DFT results

[PBEsol] Sb₂S₃ (antimony(III) sulfide), neutral vacant Sb site (site 2 of 2) in a sheet, 30-atom cell, S-rich growth conditions: formation energy = 1.62 eV
[PET-OMat-S (machine-learned potential)] FeCo3Pd2 (P3m1): lowest optical phonon at the zone centre (negative if imaginary) = 51.17 cm⁻¹
[r2SCAN] CaB₂C₂(100) slab (I4/mcm), slab thickness = 10.7 Å: surface energy = 2.38 J/m2
[PBEsol] InGaSSe(100) slab (Pmn2₁), slab thickness = 5.8 Å: mean distance to the nearest neighbour = 2.368 Å, distance between the film's outermost nuclei = 4.288 Å, shortest distance between two atoms = 2.170 Å
[HSE03] Ni₇Zn₃ (C2/m): density of states within about 0.4 eV of the Fermi level = 0.334 states/eV per atom, spin polarisation near the Fermi level = -34.09 %, largest spin moment on one atom = 0.832 μB
[PBEsol] RhPt₄(10-11) slab (R-3m), slab thickness = 9.5 Å: surface energy = 2.27 J/m2
[r2SCAN] YRhPO (P4/nmm), (100) surface, 11.7 Å film: surface energy = 1.24 J/m2
[PBEsol+SOC] CuSiO₃ (copper metasilicate) (Pmma) (remark: not the ground state): largest spin moment on one atom = 0.635 μB, largest orbital moment on one atom, in size = 0.064 μB
[HSE06] In₂Ga₃Al₃Sb₈ (P1), Te on the Sb site (site 6 of 8), 1 out of 16 (remark: doubtful: it includes the strain energy of another functional's geometry): substitution energy = 0.42 eV
[PBEsol] Hf₃PtAl₃Ge₂ (P-62m) (remark: without LO-TO splitting): highest zone-center phonon = 352 cm-1
[PBEsol] CaNiSi₂ (Cmcm): elastic Debye temperature = 495.6 K
[PBEsol] Ti₃Nb₂C₄(001) slab (C2/m), slab thickness = 6.5 Å: calculated band gap = 0.00 eV
[B3LYP] ordered InAs₀.₃₇₅Sb₀.₆₂₅ (R3m): calculated widest gap near the Fermi level = 0.347 eV, calculated gap between filled and empty levels = 0.347 eV
[r2SCAN] CdZn2STe2 (C222), Bi substituting for Te, 12.5% Bi: lattice constant a = 4.238 Å, lattice constant b = 7.121 Å, lattice constant c = 9.870 Å, mean distance from the doped site to its 4 nearest neighbours = 2.776 Å, change in volume per atom = 0.404 %
[HISS] Ta₄NbMo₂C₇ (Cm), Cr on the Mo site (site 1 of 2), 1 out of 6: density of states within about 0.4 eV of the Fermi level = 0.220 states/eV per atom, spin polarisation near the Fermi level = -10.26 %, net spin moment of the cell = 4.489 μB, largest spin moment on one atom = 2.630 μB
[r2SCAN+rVV10] Pt5SSe8Te (P3m1), neutral Se-on-Pt antisite (site 1 of 5), 45-atom cell: density of states within about 0.4 eV of the Fermi level = 0.226 states/eV per atom
[HSE06] BaBiO3 (P-1), Se substituting for Bi (site 2 of 2), 1 in 6 (remark: doubtful: the cell isn't fully relaxed): substitution energy = 1.21 eV
[r2SCAN+D3(BJ)] Zr₂Pt₃Se₁₀ (P-3m1): density of states within about 0.4 eV of the Fermi level = 0.132 states/eV per atom
[PBEsol] Mg3VO4 (Pm-3m), Cr substituting for V, 1 in 4: net spin moment of the cell = 0.995 μB, largest spin moment on one atom = 3.401 μB
[r2SCAN] Fe₂TlS₂ (I4/mmm), neutral interstitial H, supercell of 25 atoms: density of states within about 0.4 eV of the Fermi level = 0.489 states/eV per atom
[LDA] corundum-type In2O3 (R-3c), Au substituting for In, 6.25% Au: calculated gap between filled and empty levels = 0.000 eV
[HSE06] La2Sb (P4/nmm), (101) surface, 4.1 Å film: work function = 2.67 eV
[vdW-DF2] NbW₃Se₆Te₂ (P3m1), As on the Te site (site 1 of 2), 1 out of 6 (remark: doubtful: it includes the strain energy of another functional's geometry): substitution energy = 0.39 eV
[r2SCAN] Sr₂Cu₃ZnSn₄ (C222), Al on the Sn site (site 1 of 3), 1 out of 12: density of states within about 0.4 eV of the Fermi level = 0.341 states/eV per atom